Computed values

According to PBEsol, B₄PAsSb₂ [I4̄2m, No. 121] has a formation energy of 0.1 eV/atom.

According to r2SCAN, CuHg₂GaTe₃S [Cm, No. 8] has a mean distance from Te to its 4 nearest neighbours of 2.727 Å and a mean distance from S to its 4 nearest neighbours of 2.467 Å.

According to HISS, BaCdAu₂Ag intermetallic [F222, No. 22] has a volume of 25 Å³/atom.

At the PBEsol level, strontium tin lead oxide (Sr₂SnPbO₆) [Cm, No. 8] shows a mean electronic relative permittivity of 4.612 and a long-wavelength refractive index (mean over directions) of 2.148.

According to optPBE-vdW, PtAu3 [P-6m2] has a formation energy of 0.0 eV/atom.

According to PET-OMat-S (machine-learned potential), Cu₂PS₄ [I4̄2m, No. 121] has an elastic constant C44 of 28.13 GPa, a Poisson's ratio (Hill average) of 0.341, a longitudinal speed of sound in a polycrystal of 4.338 km/s, a transverse speed of sound in a polycrystal of 2.129 km/s and an elastic Debye temperature of 263.9 K.

At the PBEsol+U+D3 level, lutetium copper oxide (LuCuO₂) [P6₃/mmc, No. 194] shows a computed band gap of 2.5 eV.

According to rVV10, tin indium telluride (Sn₂In₂Te₅) [P3̄m1, No. 164] has a bulk modulus of 35 GPa.

At the r2SCAN+rVV10 level, Re₉CN₂ [P6̄2m, No. 189] (remark: doubtful: it includes the strain energy of another functional's geometry) shows an energy of mixing from Re3N and Re3C in the P-6m2 structure of -4.182 meV/atom.

At the rev-vdW-DF2 level, VFe₄Pd intermetallic [F4̄3m, No. 216] (at the lattice parameters of NbFe₄Pd) (remark: doubtful) shows a net magnetic moment of 1.0 μB/atom.

According to PET-OMat-S (machine-learned potential), TiZnBi intermetallic [I4/mmm, No. 139] has a volume of 21 Å³/atom.

At the mBEEF level, V₄ZnC₂Sb [P6̄m2, No. 187] shows a density of states within about 0.2 eV of the Fermi level of 0.804 states/eV per atom.